Calculated properties

WMoSn (space group I4/mmm), at 1.5 GPa
functional: r²SCAN
relative volume change: -0.842 %

CuIrNi (space group I4mm), at 2.5 gigapascals
functional: r²SCAN
relative volume change: -1.044 %

AgAuAl2O4 (space group P-6m2), at 5 GPa
functional: r²SCAN
relative volume change: -2.550 %

Ag2As3CuSr3 (space group R32), at 4 gigapascals
functional: r²SCAN
relative volume change: -6.059 %

MgSe2Zn (space group P3m1), at 1.5 gigapascals
functional: r²SCAN
relative volume change: -2.476 %

F4Si (space group I-43m), at 4 gigapascals
functional: HSE06+D3
remark: doubtful: two programs disagree under rVV10
relative volume change: -20.53 %

Ba2InNi2 (space group R-3m), at 4 gigapascals
functional: GGA-PBEsol
relative volume change: -15.71 %

Pd3W (space group I4/mmm), at 2.5 gigapascals
functional: r²SCAN
relative volume change: -0.975 %

rhombohedral Se (space group R-3), at 8 GPa
functional: HSE06+D3
relative volume change: -28.44 %

Hg3SSe2 (space group P3m1), at 8 GPa
functional: r²SCAN
relative volume change: -10.97 %

Cd2Se3Zn (space group I-4m2), at 3 gigapascals
functional: r²SCAN
relative volume change: -4.673 %

SbN9 (space group R-3), at 4 GPa
functional: r2SCAN+D3(BJ)
relative volume change: -12.55 %

CoCu2In2 (space group P3m1), at 8 gigapascals
functional: GGA-PBEsol
relative volume change: -5.903 %

B2Co3Y (space group P6/mmm), at 20 gigapascals
functional: r²SCAN
relative volume change: -7.435 %

InBNP (space group P3m1), at 10 GPa
functional: HSE
relative volume change: -6.018 %

Ga2MgN4Si (space group I-42m), at 3 gigapascals
functional: r²SCAN
relative volume change: -1.489 %